Simulation summary

Y+Nb co-substituted HfO2 with the tetragonal P42/nmc structure (cation-site fractions: 12.5% Y, 12.5% Nb), stress-free, one quasi-random Hf24Y4Nb4O64 cell by r²SCAN+rVV10 (remark: this method missed its lab check) -> total energy difference with respect to the polar Pca2_1 polymorph 8.8 meV per formula unit
a-InGaZnO (In:Ga:Zn = 3:1:2), Zn atom (neighbours O at 1.84, 1.93 and 1.95 Å; nearest metal Zn at 2.82 Å; 2.22 Å from the defect) at an O vacancy (charge +1; the missing O was bonded to 1 In, 1 Ga and 2 Zn; nearest metals In at 1.8 Å, Zn at 2.2 Å, Zn at 2.6 Å, Ga at 3.0 Å and Ga at 3.6 Å) by HSE06 on r²SCAN geometries (remark: a learned potential made the glass; this form is never the stable one in HSE06) -> atomic s spin population ρs in the PAW sphere 0.005 electrons, spin-up minus spin-down p occupancy of the atom's PAW sphere 0.012 electrons, atomic d spin population ρd within the PAW radius 0.008 electrons
180° domain wall on (110) in ferroelectric orthorhombic Pca2_1 HfO2 with Y substituted for Hf at the wall, with the tetragonal pattern reversed and the polar layers in register, charge -1, defect at (0, 0, 0) of the non-polar parent's cell, one defect per 73 Å² of wall by HSE06 on r²SCAN+rVV10 geometries (remark: not checked against measurements; uncorrected for its images' field, which can attract the wall) -> defect–domain-wall binding energy (positive = attractive) 0.049 eV, absolute energy difference between the two domains 0.001 eV
substrate-free ZrO2 film with a thickness of 6 cation layers, cut parallel to the (100) plane of the polar Pca21 crystal, polar axis c, with 1 NH3 taken up on each face per 26 Å² cell by r²SCAN+rVV10 (remark: not checked against measurements; sensitive to the arrangement of H; the k-mesh can miss a band edge) -> ionisation energy (mean of both faces) 6.00 eV, average electron affinity (EA) of the top and bottom surfaces 2.21 eV, calculated bandgap (counting any surface states) 3.80 eV
thermal ALD of TiSi2 on Si-terminated C54-TiSi2(111) from TiBr4, then SiH3Cl, doses: 10 Pa for 2 s then 100 Pa for 10 s, with 5 s purges by a mean-field microkinetic model on RPBE//rev-vdW-DF2 (worse than guessing on published processes) (remark: this model missed its lab check; depends on steps whose barriers are unknown; some by-products' volatility is assumed; saturation is unsure, as dense layers rebuild the surface; no growth of TiSi2; that may be false, as this functional puts deposition too far uphill) -> net growth per cycle (GPC) of Si at 100 °C 0.00 atoms/nm², net growth per cycle (GPC) of Ti at 100 °C 0.00 atoms/nm², net growth per cycle (GPC) of Si at 200 °C 0.00 atoms/nm², net growth per cycle (GPC) of Ti at 200 °C 0.00 atoms/nm², net growth per cycle (GPC) of Si at 300 °C 0.00 atoms/nm², net growth per cycle (GPC) of Ti at 300 °C 0.00 atoms/nm²
wurtzite AlN (P6_3mc, #186), Si dopant on a N site, charge -1, atom: Si with 4 Al at 2.19 to 2.23 Å, part of the defect by r2SCAN -> QTAIM atomic charge of Si in the ground state -2.66 e
a-HfO2 with an OH site density of 6.7 sites/nm², tetrakis(tert-butoxo)hafnium adsorbed on a full inhibitor layer of (dimethylamino)trimethylsilane (bound by SiMe3(NMe2) + H* → SiC3H9* + C2H7N; 2.5 per nm²), 1.19 nm² cell, gas at 10 Pa by transition-state theory on HSE06-D3(BJ)//r²SCAN+rVV10 (remark: not checked against measurements; crowded by its periodic images; one patch of a glass that a learned potential made; with estimated vibrations) -> common logarithm of the fraction of sites occupied by the intact molecule at equilibrium at 250 °C, disregarding reactions -7.4
Al self-interstitial diffusion along a grain boundary in CsCl-type RuAl (Σ3 symmetric tilt, plane (112), axis [1-10]) by PBEsol (remark: not checked against measurements; the defect's lowest form includes an antisite, and might come apart) -> energy change on moving the defect from bulk RuAl to the boundary (negative if energetically favourable) -1.31 eV
HNEtMe adsorbed on α-cristobalite SiO2(101) with 4.9 single silanols per nm², coverage 0.61 per nm², intact by r²SCAN+rVV10 (remark: this method missed its lab check; at best metastable, as a reacted form is lower in r2SCAN+rVV10) -> adsorption energy E_ads (negative = exothermic) -0.99 eV
tetragonal Sn2Au2Sr (P4/nmm, #129), r2SCAN structure by LAK -> vF (Fermi-surface average) 9.04 ×10⁵ m/s
the gas-phase reaction GeMe3(iBu) → GeHMe3 + Me2C=CH2 by transition-state theory on CCSD(T)//PBE0-D3(BJ) (remark: not checked against measurements) -> log10(k∞/s⁻¹) at 200 °C -27.3, log10(k∞/s⁻¹) at 300 °C -20.2, log10(k∞/s⁻¹) at 400 °C -15.2
gas-phase dissociative ionization e⁻ + MoO(OMe) → MoO + OCH3⁺ (rearranged) + 2 e⁻ by CCSD(T)//ωB97X-D3(BJ) (remark: not checked against measurements; some of this molecule's thresholds have a large triples correction) -> thermodynamic threshold energy at 0 K 11.77 eV
a-InGaZnO (In:Ga:Zn = 3:1:1), O atom (bonded to 2 In and 1 Ga at 1.86 to 2.07 Å), defect-free, quenched sample 1 by HSE06 on r²SCAN geometries (remark: such values missed their lab check; a learned potential made the glass) -> ¹⁷O quadrupole coupling constant (C_Q) 3.86 MHz
atomic H adsorbed on Mo/Si-terminated tetragonal MoSi2(110) by optB88-vdW//rev-vdW-DF2 (remark: the same calculation in rev-vdW-DF2 missed its lab check) -> H2(g)-referenced formation energy -0.22 eV
CH4 adsorbed on GaN(0001), with NH2 on three in four of the top Ga atoms and NH3 on the rest, coverage 0.95 per nm², intact by r²SCAN+rVV10 (remark: the slab has an unscreened polarization field) -> sum of the net atomic Bader charges over the adsorbate 0.00 e, adsorbate-induced shift of the vacuum level -0.04 eV
wurtzite ZnO alloyed with Be at 8.33% of the cation sites, stress-free, one quasi-random Zn44Be4O48 cell, single domain by HSE06 (remark: not checked against measurements) -> elastic modulus C11 222 GPa, elastic modulus C12 121 GPa, elastic modulus C13 105 GPa, elastic modulus C33 230 GPa, elastic modulus C44 47 GPa
cubic Rh (Fm-3m, #225), freestanding nanowire (growth direction [111], diameter 0.8 nm), 24 atoms per repeat by r2SCAN -> bond deficit of the ideal cut normalised to the bulk bond count (r_cut = 3.23 Å) 33 %, undercoordinated atom fraction (as cut, before relaxation) 92 %
cubic RuSi (Pm-3m, #221), Si antisite on the Ru site by RPBE + dilute-defect thermodynamics (remark: not checked against measurements) -> low-temperature effective formation energy at exact stoichiometry 2.67 eV
surface reaction CH3CH2CH2C_ads → CH3CH2CHC_ads + H_ads on single-crystal Ir(211) by RPBE//rev-vdW-DF2 (remark: not checked against measurements) -> reaction energy with each species adsorbed separately -0.18 eV
*W(CO)6 → *W(CO)5 + *CO on the Si-terminated (112) facet of tetragonal-phase WSi2 by harmonic transition-state theory on rev-vdW-DF2 (remark: this method missed its lab check on barriers; the barrier may be far too high, as the path may not begin at the reactant's lowest pose) -> log10 k_fwd (s⁻¹) at 200 °C 8.9, log10 k_fwd (s⁻¹) at 300 °C 9.4, log10 k_fwd (s⁻¹) at 400 °C 9.8, log₁₀(k_−1/s⁻¹), reverse step, per site with θ = 1 for each reacting adsorbate, T = 300 °C 6.2, log10 of the reactive sticking probability at 300 °C -2.7
cleavage of chlorine from surface-bound CH3Cl, with CH3 and Cl both staying adsorbed, on θ-CuAl2(001) terminated by aluminum by harmonic transition-state theory on optB88-vdW//rev-vdW-DF2 (remark: the same calculation in rev-vdW-DF2 missed its lab check on barriers) -> log10 k_fwd (s⁻¹) at 200 °C 9.7, log10 k_fwd (s⁻¹) at 300 °C 10.3, log10 k_fwd (s⁻¹) at 400 °C 10.8, log₁₀(k_−1/s⁻¹), reverse step, per site with θ = 1 for each reacting adsorbate, T = 300 °C -8.2, log10 of the reactive sticking probability at 300 °C -1.3
reaction [Zn(C2H3O2)(H2O)5]⁺ ⇌ [Zn(C2H3O2)(OH)(H2O)3] + H2O + H⁺ in aqueous solution, ligand, in any protonation state: acetate by ωB97M-V/SMD//B3LYP-D4 with no outer waters and a literature proton hydration energy (remark: this method missed its lab check; the method's mean absolute error on like measurements is 4.1 log units) -> pKa (25 °C) 8.1, standard free energy of reaction (ΔG°_r, 25 °C) 46.1 kJ mol⁻¹
polar orthorhombic (Pca21) Hf0.5Zr0.5O2, (111) film at 0% biaxial strain, one quasi-random Hf16Zr16O64 cell by r²SCAN+rVV10 -> average Born effective charge of Hf 5.25 e, average Born effective charge of Zr 5.33 e, average Born effective charge of O -2.65 e
Si-Ge bond oxidation in an aqueous medium with HO2⁻ as the oxidant (SiGe represented by a Si(SiH3)2(OH)-GeH3 cluster), 3 further explicit waters, etchant at 1 mol/L, multistep oxidation by ωB97M-V/SMD//B3LYP-D4 (remark: this method missed its lab check) -> ΔEel(separated reactants → reactant complex) -41.8 kJ mol⁻¹, electronic energy of TS1 (Si–O bond formation) relative to the isolated reactants -46.2 kJ mol⁻¹, electronic energy of the intermediate (IM, adduct) relative to the separated-reactant asymptote -69.6 kJ mol⁻¹, electronic energy of the second transition state relative to the separated reactants (Ge-O forms, Si-Ge breaks, O-O breaks and H transfer) -46.2 kJ/mol, relative electronic energy of the product complex (separated reactants set to zero) -509.4 kJ mol⁻¹